Calculated properties

TlNaCl₂ [P4/mmm, #123]; revPBE; hole mass (harmonic mean over directions): 1.222 m_e
ordered Hf₀.₅Zr₀.₂₅Ti₀.₂₅O₂ [Cm, #8], biaxially strained by -1% in the (010) plane; r²SCAN; hole mass (harmonic mean over directions): 2.746 m_e; energy relative to the unstrained cell: 3.229 meV/atom; mean in-plane stress, positive in tension: -3.746 GPa
Pb₂TiSnO₆ [P4/mmm, #123]; GGA-PBEsol; hole mass (harmonic mean over directions): 0.464 m_e
SnSi₆Ge₇ [R3, #146]; SCAN; hole mass (harmonic mean over directions): 0.143 m_e
ordered In₀.₅Ga₀.₅N [P3m1, #156]; LDA; hole mass (harmonic mean over directions): 0.204 m_e
CdAlS₂Cl [P2/m, #10], at p = 4.5 GPa; r2SCAN+D3(BJ); hole mass (harmonic mean over directions): 0.910 m_e
PbGeSi₂O₈ [Pm, #6]; GGA-PBEsol; hole mass (harmonic mean over directions): 4.198 m_e
ordered Ge₀.₅Si₀.₅O₂ [F-43m, #216]; revPBE (remark: doubtful); hole mass (harmonic mean over directions): 1.583 m_e